Relaxed structures from a DFT study of interstitial N at the Si core of the Lomer edge dislocation in SiC (F-43m)

They can include metastable forms and reference structures, such as a clean host or a free molecule. Learned potentials proposed many of the starting structures, and made any amorphous part.

The defect in the dipole's cell (C280NSi280, charge +1), relaxed in r2SCAN with forces of up to 0.22 eV/Å left:
561
Lattice="15.3561 -15.482 -1.5404 15.3562 15.482 1.5401 0 0 12.3218" pbc="T T T"
Si 15.282 -13.823 0
C 13.895 -12.652 0
C 16.918 -12.724 0
Si 15.736 -9.394 0
Si 18.808 -9.434 0
Si 12.73 -9.317 0
Si 9.726 -9.204 0
C 14.27 -8.262 0
C 17.304 -8.3 0
C 20.415 -8.339 0
C 8.186 -8.19 0
C 11.266 -8.203 0
Si 6.651 -5.155 0.001
Si 9.726 -5.157 0.001
Si 12.739 -5.074 0
Si 15.74 -4.996 -0.001
Si 18.825 -4.948 0
Si 21.968 -4.876 0
Si 25.12 -4.877 0
C 8.189 -4.168 0.001
C 11.202 -4.058 0
C 5.18 -4.049 0.002
C 14.178 -3.918 -0.003
C 17.224 -3.866 -0.001
C 20.345 -3.793 0
C 26.745 -3.794 0
C 23.545 -3.694 0
Si 7.048 -1.017 -0.002
Si 9.36 -1.039 -0.008
Si 4.147 -0.69 -0.004
Si 12.276 -0.732 -0.022
Si 1.104 -0.589 -0.001
Si 15.289 -0.6 -0.001
Si 18.375 -0.521 0
Si 28.72 -0.518 0
Si 21.559 -0.365 0
Si 25.533 -0.364 0
C 15.049 -14.91 1.541
Si 14.059 -11.564 1.54
Si 17.094 -11.632 1.541
C 15.649 -10.485 1.541
C 18.733 -10.548 1.542
C 12.669 -10.37 1.541
Si 8.187 -7.179 1.54
Si 11.27 -7.184 1.541
Si 14.285 -7.195 1.541
Si 17.321 -7.191 1.541
Si 20.427 -7.192 1.543
Si 23.541 -7.198 1.542
C 6.641 -6.17 1.54
C 9.733 -6.171 1.54
C 12.778 -6.117 1.54
C 15.789 -6.085 1.541
C 18.866 -6.073 1.541
C 21.987 -6.035 1.541
Si 8.192 -3.163 1.54
Si 5.256 -3.004 1.54
Si 11.135 -3.017 1.54
Si 14.068 -2.842 1.54
Si 17.114 -2.767 1.54
Si 20.266 -2.668 1.54
Si 26.827 -2.668 1.54
Si 23.546 -2.536 1.54
C 6.781 -2.026 1.54
C 9.612 -2.039 1.54
C 3.917 -1.762 1.541
C 12.483 -1.785 1.54
C 15.49 -1.685 1.54
C 18.575 -1.618 1.54
C 28.52 -1.615 1.54
C 21.78 -1.482 1.54
C 25.312 -1.482 1.54
Si 10.463 1.25 1.54
Si 6.005 1.416 1.543
N 8.741 1.462 1.536
Si 2.973 1.595 1.541
Si 13.415 1.569 1.54
Si 16.452 1.653 1.54
Si 19.454 1.756 1.54
Si 27.635 1.758 1.54
Si 22.258 2.086 1.54
Si 24.83 2.087 1.54
C 11.689 2.63 1.54
C 4.65 2.666 1.541
C 14.807 2.752 1.54
C 17.834 2.829 1.54
C 20.707 3.051 1.54
C 26.379 3.051 1.54
C 23.543 3.324 1.54
Si 6.595 5.989 1.542
Si 9.752 5.967 1.541
Si 12.909 6.038 1.54
Si 15.99 6.086 1.54
Si 18.997 6.166 1.54
Si 22.003 6.278 1.54
C 8.181 7.116 1.54
C 11.298 7.127 1.54
C 14.418 7.175 1.54
C 17.457 7.22 1.54
C 20.462 7.279 1.54
Si 18.998 10.415 1.541
Si 12.908 10.532 1.54
Si 15.997 10.491 1.54
C 14.511 11.618 1.54
C 17.562 11.574 1.54
C 7.793 2.326 1.564
Si 15.298 -13.823 3.08
C 13.907 -12.652 3.081
C 16.952 -12.724 3.08
Si 15.738 -9.395 3.082
Si 18.812 -9.436 3.084
Si 12.732 -9.317 3.081
Si 9.726 -9.204 3.081
C 14.272 -8.262 3.081
C 17.306 -8.301 3.082
C 20.419 -8.343 3.083
C 8.186 -8.19 3.081
C 11.267 -8.203 3.081
Si 6.651 -5.155 3.08
Si 9.726 -5.157 3.08
Si 12.739 -5.074 3.081
Si 15.74 -4.996 3.082
Si 18.825 -4.948 3.082
Si 21.968 -4.877 3.082
Si 25.121 -4.878 3.081
C 8.189 -4.168 3.079
C 11.202 -4.058 3.08
C 5.18 -4.049 3.079
C 14.178 -3.917 3.083
C 17.224 -3.866 3.082
C 20.345 -3.793 3.081
C 26.745 -3.794 3.081
C 23.545 -3.695 3.081
Si 7.047 -1.017 3.083
Si 9.359 -1.039 3.088
Si 4.146 -0.691 3.087
Si 12.276 -0.731 3.101
Si 1.104 -0.589 3.082
Si 15.289 -0.6 3.082
Si 18.375 -0.521 3.081
Si 28.72 -0.518 3.081
Si 21.558 -0.365 3.081
Si 25.533 -0.364 3.081
C 10.618 0.291 3.119
C 5.843 0.363 3.088
C 2.769 0.508 3.082
C 13.629 0.491 3.083
C 16.692 0.568 3.081
C 19.775 0.67 3.081
C 27.317 0.671 3.081
C 22.728 1.069 3.081
C 24.361 1.069 3.081
Si 8.132 3.733 3.147
Si 11.496 3.739 3.078
Si 4.848 3.763 3.084
Si 14.627 3.845 3.08
Si 17.668 3.917 3.08
Si 20.613 4.102 3.08
Si 26.472 4.102 3.08
Si 23.543 4.289 3.08
C 6.549 4.818 3.078
C 9.775 4.779 3.066
C 12.975 4.917 3.078
C 16.074 4.994 3.081
C 19.058 5.111 3.081
C 22.014 5.273 3.081
C 25.071 5.273 3.081
Si 11.296 8.281 3.081
Si 14.407 8.288 3.081
Si 17.446 8.289 3.081
Si 20.46 8.3 3.081
C 9.742 9.445 3.081
C 12.862 9.403 3.08
C 15.942 9.398 3.081
C 18.954 9.369 3.081
Si 14.626 12.72 3.081
Si 17.681 12.656 3.081
C 16.255 13.807 3.081
C 15.059 -14.908 4.621
Si 14.066 -11.564 4.621
Si 17.111 -11.632 4.621
C 18.751 -10.558 4.621
C 15.658 -10.488 4.621
C 12.673 -10.372 4.621
Si 8.186 -7.179 4.621
Si 11.27 -7.184 4.621
Si 14.285 -7.196 4.621
Si 17.323 -7.192 4.623
Si 20.43 -7.196 4.625
Si 23.543 -7.203 4.623
C 6.641 -6.169 4.62
C 9.733 -6.171 4.621
C 12.778 -6.118 4.621
C 15.79 -6.085 4.622
C 18.867 -6.074 4.622
C 21.989 -6.037 4.621
Si 8.189 -3.168 4.621
Si 5.252 -3.01 4.62
Si 11.134 -3.025 4.625
Si 14.065 -2.842 4.628
Si 17.111 -2.766 4.622
Si 20.265 -2.668 4.621
Si 26.827 -2.668 4.621
Si 23.546 -2.536 4.621
C 9.615 -2.053 4.625
C 6.772 -2.036 4.618
C 3.918 -1.763 4.625
C 12.478 -1.788 4.636
C 15.484 -1.683 4.623
C 18.572 -1.617 4.621
C 28.521 -1.615 4.621
C 21.778 -1.482 4.621
C 25.313 -1.482 4.621
Si 6.194 1.44 4.611
Si 10.222 1.402 4.607
Si 3.02 1.592 4.62
Si 13.364 1.58 4.619
Si 16.437 1.655 4.62
Si 19.448 1.756 4.62
Si 27.641 1.758 4.621
Si 22.257 2.086 4.621
Si 24.831 2.086 4.621
C 8.143 2.434 4.572
C 4.752 2.661 4.62
C 11.624 2.65 4.619
C 14.78 2.753 4.62
C 17.825 2.829 4.621
C 20.704 3.05 4.621
C 26.383 3.05 4.621
C 23.544 3.324 4.621
Si 6.599 5.974 4.638
Si 9.755 5.956 4.63
Si 12.909 6.036 4.621
Si 15.989 6.086 4.621
Si 18.997 6.165 4.621
Si 22.003 6.278 4.621
C 8.182 7.11 4.62
C 11.299 7.124 4.618
C 14.418 7.175 4.62
C 17.457 7.22 4.621
C 20.462 7.279 4.621
Si 18.998 10.415 4.62
Si 12.908 10.532 4.621
Si 15.996 10.491 4.621
C 14.511 11.618 4.621
C 17.562 11.574 4.622
Si 15.304 -13.822 6.161
C 13.91 -12.652 6.161
C 16.96 -12.725 6.161
Si 15.742 -9.397 6.161
Si 18.82 -9.44 6.161
Si 12.733 -9.318 6.161
Si 9.726 -9.205 6.161
C 20.427 -8.35 6.161
C 14.274 -8.264 6.161
C 17.311 -8.305 6.161
C 8.186 -8.191 6.161
C 11.268 -8.204 6.161
Si 6.649 -5.156 6.161
Si 9.725 -5.159 6.161
Si 12.738 -5.076 6.163
Si 15.739 -4.996 6.163
Si 18.824 -4.948 6.162
Si 21.969 -4.877 6.161
Si 25.121 -4.879 6.161
C 8.187 -4.17 6.161
C 5.179 -4.051 6.161
C 11.201 -4.063 6.164
C 14.176 -3.918 6.165
C 17.222 -3.865 6.162
C 20.344 -3.793 6.161
C 26.746 -3.794 6.161
C 23.545 -3.695 6.161
Si 7.04 -1.031 6.159
Si 9.343 -1.043 6.16
Si 4.167 -0.679 6.161
Si 12.219 -0.694 6.162
Si 1.114 -0.587 6.161
Si 15.267 -0.593 6.161
Si 18.366 -0.52 6.161
Si 28.725 -0.518 6.161
Si 21.556 -0.365 6.161
Si 25.534 -0.364 6.161
C 5.894 0.385 6.158
C 10.49 0.371 6.162
C 2.789 0.514 6.162
C 13.59 0.506 6.161
C 16.675 0.571 6.161
C 19.768 0.671 6.161
C 27.321 0.672 6.161
C 22.727 1.069 6.161
C 24.362 1.069 6.161
Si 8.176 3.593 6.158
Si 4.89 3.765 6.163
Si 11.478 3.757 6.161
Si 14.618 3.847 6.161
Si 17.664 3.917 6.161
Si 20.612 4.101 6.161
Si 26.475 4.102 6.161
Si 23.543 4.289 6.161
C 6.586 4.79 6.16
C 9.778 4.778 6.156
C 12.975 4.917 6.16
C 16.071 4.992 6.161
C 19.056 5.11 6.161
C 22.014 5.272 6.161
C 25.072 5.272 6.161
Si 11.296 8.278 6.162
Si 14.407 8.287 6.161
Si 17.446 8.289 6.161
Si 20.46 8.3 6.161
C 9.742 9.443 6.161
C 12.862 9.403 6.161
C 15.942 9.398 6.161
C 18.955 9.369 6.16
Si 14.627 12.72 6.162
Si 17.681 12.656 6.163
C 16.256 13.807 6.162
C 15.059 -14.908 7.701
Si 14.066 -11.564 7.701
Si 17.111 -11.632 7.701
C 18.751 -10.558 7.701
C 15.658 -10.488 7.701
C 12.673 -10.372 7.701
Si 8.186 -7.18 7.701
Si 11.27 -7.185 7.701
Si 14.286 -7.198 7.701
Si 17.323 -7.193 7.7
Si 20.43 -7.196 7.697
Si 23.543 -7.202 7.698
C 6.64 -6.171 7.701
C 9.732 -6.173 7.701
C 12.779 -6.121 7.701
C 15.791 -6.088 7.701
C 18.867 -6.075 7.7
C 21.989 -6.037 7.701
Si 8.187 -3.168 7.701
Si 5.252 -3.011 7.701
Si 11.128 -3.021 7.701
Si 14.053 -2.833 7.701
Si 17.106 -2.764 7.701
Si 20.263 -2.667 7.701
Si 26.828 -2.667 7.701
Si 23.546 -2.536 7.701
C 6.772 -2.037 7.702
C 9.609 -2.046 7.701
C 3.926 -1.756 7.702
C 12.456 -1.768 7.701
C 15.474 -1.678 7.701
C 18.567 -1.615 7.701
C 28.523 -1.614 7.701
C 21.776 -1.482 7.701
C 25.314 -1.482 7.701
Si 6.221 1.437 7.702
Si 10.154 1.43 7.701
Si 3.035 1.596 7.702
Si 13.342 1.59 7.701
Si 16.429 1.657 7.701
Si 19.445 1.757 7.701
Si 27.643 1.758 7.701
Si 22.256 2.086 7.701
Si 24.832 2.087 7.701
C 8.181 2.407 7.701
C 4.771 2.659 7.702
C 11.602 2.652 7.701
C 14.77 2.753 7.701
C 17.82 2.829 7.701
C 20.703 3.05 7.701
C 26.384 3.05 7.701
C 23.543 3.324 7.701
Si 9.754 5.946 7.7
Si 6.613 5.955 7.701
Si 12.908 6.037 7.701
Si 15.989 6.085 7.701
Si 18.997 6.165 7.701
Si 22.003 6.278 7.701
C 8.186 7.108 7.701
C 11.299 7.123 7.701
C 14.418 7.175 7.701
C 17.456 7.22 7.701
C 20.462 7.279 7.701
Si 18.997 10.414 7.701
Si 12.908 10.531 7.701
Si 15.997 10.491 7.702
C 14.511 11.618 7.702
C 17.563 11.574 7.703
Si 15.298 -13.823 9.242
C 13.907 -12.652 9.241
C 16.952 -12.724 9.242
Si 15.738 -9.395 9.24
Si 18.812 -9.437 9.238
Si 12.732 -9.317 9.241
Si 9.726 -9.204 9.241
C 14.272 -8.263 9.241
C 17.307 -8.302 9.24
C 20.42 -8.345 9.239
C 8.186 -8.19 9.242
C 11.267 -8.204 9.241
Si 6.649 -5.157 9.241
Si 9.725 -5.159 9.241
Si 12.738 -5.077 9.239
Si 15.739 -4.996 9.238
Si 18.824 -4.948 9.24
Si 21.968 -4.877 9.24
Si 25.121 -4.878 9.24
C 8.187 -4.17 9.241
C 5.179 -4.052 9.242
C 11.201 -4.063 9.238
C 14.176 -3.919 9.236
C 17.222 -3.865 9.24
C 20.344 -3.793 9.241
C 26.745 -3.794 9.241
C 23.545 -3.694 9.241
Si 7.04 -1.031 9.244
Si 9.343 -1.044 9.243
Si 4.168 -0.679 9.243
Si 12.22 -0.695 9.239
Si 1.114 -0.587 9.241
Si 15.268 -0.594 9.241
Si 18.367 -0.52 9.241
Si 28.725 -0.518 9.241
Si 21.556 -0.365 9.241
Si 25.534 -0.364 9.241
C 5.894 0.386 9.246
C 10.491 0.371 9.239
C 2.789 0.514 9.242
C 13.591 0.505 9.24
C 16.675 0.571 9.241
C 19.768 0.671 9.241
C 27.321 0.672 9.241
C 22.727 1.069 9.241
C 24.362 1.069 9.241
Si 8.177 3.594 9.242
Si 4.89 3.764 9.24
Si 11.479 3.757 9.24
Si 14.619 3.847 9.241
Si 17.665 3.917 9.241
Si 20.612 4.102 9.241
Si 26.475 4.102 9.241
Si 23.543 4.289 9.241
C 6.586 4.79 9.243
C 9.779 4.778 9.245
C 12.975 4.918 9.242
C 16.071 4.992 9.241
C 19.056 5.11 9.241
C 22.014 5.272 9.241
C 25.072 5.272 9.241
Si 11.296 8.278 9.239
Si 14.407 8.287 9.241
Si 17.446 8.288 9.241
Si 20.46 8.299 9.241
C 9.742 9.443 9.241
C 12.862 9.402 9.242
C 15.941 9.398 9.242
C 18.954 9.368 9.241
Si 14.629 12.72 9.241
Si 17.686 12.659 9.242
C 16.261 13.809 9.242
C 15.049 -14.91 10.781
Si 14.059 -11.564 10.782
Si 17.095 -11.632 10.782
C 15.649 -10.485 10.781
C 18.734 -10.549 10.78
C 12.669 -10.371 10.782
Si 8.186 -7.179 10.782
Si 11.269 -7.184 10.782
Si 14.285 -7.196 10.781
Si 17.321 -7.192 10.78
Si 20.427 -7.192 10.78
Si 23.541 -7.198 10.78
C 6.641 -6.169 10.782
C 9.733 -6.171 10.782
C 12.777 -6.118 10.781
C 15.789 -6.085 10.78
C 18.865 -6.074 10.78
C 21.987 -6.035 10.781
Si 8.19 -3.168 10.782
Si 5.252 -3.01 10.783
Si 11.134 -3.026 10.777
Si 14.065 -2.842 10.774
Si 17.111 -2.766 10.78
Si 20.265 -2.668 10.781
Si 26.827 -2.667 10.781
Si 23.546 -2.536 10.781
C 9.616 -2.053 10.778
C 6.773 -2.036 10.785
C 3.919 -1.762 10.779
C 12.479 -1.789 10.766
C 15.484 -1.683 10.779
C 18.572 -1.617 10.781
C 28.521 -1.615 10.781
C 21.778 -1.482 10.781
C 25.313 -1.482 10.781
Si 6.193 1.44 10.793
Si 10.225 1.401 10.795
Si 3.02 1.592 10.783
Si 13.366 1.58 10.783
Si 16.437 1.655 10.782
Si 19.448 1.756 10.782
Si 27.641 1.758 10.782
Si 22.257 2.086 10.782
Si 24.831 2.087 10.782
C 8.145 2.434 10.832
C 11.625 2.65 10.783
C 4.753 2.661 10.783
C 14.78 2.753 10.782
C 17.825 2.829 10.781
C 20.704 3.05 10.781
C 26.383 3.05 10.781
C 23.544 3.324 10.782
Si 6.601 5.974 10.764
Si 9.755 5.957 10.77
Si 12.909 6.036 10.781
Si 15.989 6.085 10.781
Si 18.997 6.165 10.781
Si 22.003 6.278 10.782
C 8.183 7.11 10.782
C 11.299 7.125 10.784
C 14.418 7.174 10.782
C 17.457 7.22 10.782
C 20.462 7.279 10.782
Si 18.997 10.414 10.782
Si 12.908 10.532 10.781
Si 15.997 10.491 10.781
C 14.512 11.618 10.781
C 17.563 11.574 10.781
Si 8.137 3.741 12.239
C 10.62 0.291 12.282
C 5.847 0.365 12.318
C 2.77 0.508 12.322
C 13.63 0.49 12.319
C 16.692 0.567 12.321
C 19.775 0.67 12.322
C 27.317 0.671 12.322
C 22.728 1.069 12.322
C 24.362 1.069 12.322
Si 11.498 3.738 12.323
Si 4.848 3.761 12.32
Si 14.627 3.845 12.322
Si 17.668 3.917 12.322
Si 20.613 4.102 12.322
Si 26.472 4.102 12.322
Si 23.543 4.289 12.322
C 6.552 4.815 12.327
C 9.776 4.779 12.335
C 12.975 4.917 12.324
C 16.074 4.994 12.322
C 19.058 5.111 12.322
C 22.014 5.273 12.322
C 25.071 5.273 12.322
Si 11.296 8.281 12.321
Si 14.407 8.288 12.322
Si 17.446 8.289 12.322
Si 20.46 8.3 12.322
C 9.742 9.445 12.321
C 12.862 9.403 12.322
C 15.942 9.398 12.322
C 18.955 9.369 12.323
Si 14.627 12.72 12.321
Si 17.682 12.656 12.32
C 16.257 13.807 12.321
